Calculated properties

Formula	Case	Functional	Shortest O_ads–Zr_surf bond distance [Å]	Shortest hydrogen bond (O-H···O), adsorbate H to acceptor [Å]	Largest Δd(O-H) on adsorption [Å]	Largest Δd(C-O) on adsorption [Å]
EtOH adsorbed on hydroxylated monoclinic ZrO2(001), with 7.5 bridging OH per nm²	coverage 0.93 per nm², intact	r2SCAN+rVV10	2.40	1.91	0.024	0.019